Simulation summary

aqueous-phase oxidation of the germanium–hydrogen bond of GeH2(GeH3)-H, a cluster representing germanium, by peroxyacetic acid, etchant conc. 1 M, single-step oxidation, 3 added explicit H₂O / PBE0-D3(BJ)/SMD//B3LYP-D4 (remark: this method missed its lab check; the change with temperature is unreliable; B3LYP-D4 and ωB97M-V disagree, so the saddle may be misplaced; ωB97M-V's barriers for Ge and SiGe are far above those from measured etch rates) / decadic logarithm of the Eyring–Polanyi rate per bond in s⁻¹ at 80 °C with etchant at 1 mol dm⁻³: -3.3
isolated S⁰–Pt⁰ atom pair, putative electronic ground state / scalar-relativistic r2SCAN / energy of the next electron configuration found above the lowest at 0.9 Å separation: 0.97 eV / energy of the next electron configuration found above the lowest at 1 Å separation: 0.20 eV